DFT (LDA) predicts that RhPtGe2 (#31) has a density of states within about 0.2 eV of the Fermi energy of 0.196 states/eV per atom.
DFT-HSE06 gives a thin film exposing the (010) face of Y7Pd2S2 (around 15 Å in thickness, indices relative to the ordered structure's axes) a density of states within about 0.2 eV of the Fermi energy of 0.779 states/eV per atom.
DFT-HSE06 predicts that a thin film exposing the (110) face of Mg2AuAg (roughly 9 Å in thickness, outermost Ag sites occupied by Pd) (remark: doubtful) has a density of states within about 0.2 eV of the Fermi energy of 0.332 states/eV per atom.
DFT-r2SCAN gives the (11-20) Sr2Ca4La surface (#156) (5.8 Å thick film) (remark: doubtful) a density of states within about 0.2 eV of the Fermi energy of 1.440 states/eV per atom.